Simulation summary

Q: What does DFT-PBE give for a neutral Zr-on-Hf antisite (site 1 of 2) in Hf3ZrO8 (space group I-42m) (24-atom cell)?
A: The average displacement of first-nearest-neighbor atoms away from the defect site is 0.015 Å and the displacement d_max of the most displaced host atom is 0.016 Å.

Q: What does rSCAN give for Ga2B2N2SbAs (space group Pm, monoclinic)?
A: The density of states N(E) averaged over approximately EF ± 0.4 eV is 0.049 states/eV per atom.

Task: estimate the WC result for a (110) slab of Ti2CuAl (space group Pmmm, orthorhombic) (thickness t = 4.6 Å).
Answer: density of states N(E) averaged over approximately EF ± 0.2 eV 1.354 states/eV per atom

Q: What does DFT-PBE give for a (110) slab of B2 CoFe (thickness t = 10.0 Å)?
A: The surface energy σ is 2.28 J m⁻².

Q: What does DFT-PBE give for B at the N position in Ti3CN2 (space group P-3m1, trigonal) (25% B doping)?
A: The density of states N(E) averaged over approximately EF ± 0.4 eV is 0.354 states/eV per atom.

Q: What does DFT-PBE give for a neutral Ba vacancy in Ba2NbSnO6 (space group P4/mmm) (30-atom cell, from the pure elements)?
A: The formation energy is 3.96 eV.

Experimentally, NiO (R-3m) has an ordered moment of 2 μB (rhombohedral, for Ni, neutron diffraction).
Task: estimate the WC result for NiO (space group R-3m, rhombohedral).
Answer: maximum local spin moment 1.294 Bohr magnetons

Q: What does PBEsol+U give for a (110) slab of roquesite (CuInS2) (thickness t = 9.9 Å) (remark: doubtful: it includes the strain energy of another functional's geometry)?
A: The surface energy σ is 0.50 J m⁻².

Experimentally, Rb (Im-3m) has a vacancy formation energy of 0.3 eV.
Q: What does DFT-PBEsol give for a neutral Rb vacancy in Rb (space group Im-3m, cubic) (32-atom supercell, referenced to the pure elements)?
A: The formation energy is 0.28 eV.

Task: estimate the DFT (LDA) result for 2H-LaBr2 (space group P63/mmc).
Answer: density of states N(E) averaged over approximately EF ± 0.2 eV 1.447 states/eV per atom

Task: estimate the DFT-PBEsol result for the (001) surface of θ-Al2O3 (space group C2/m) (10.9 Å film).
Answer: average nearest-neighbor distance ⟨dNN⟩ 1.768 Å, extent of the slab's atomic coordinates along the surface normal 9.914 Å and shortest nearest-neighbor distance 1.710 Å

Task: estimate the vdW-DF-cx result for a (100) slab of rutile VO2 (space group P42/mnm, tetragonal) (thickness t = 9.2 Å) (remark: doubtful: it includes the strain energy of another functional's geometry).
Answer: surface energy σ 0.98 J m⁻²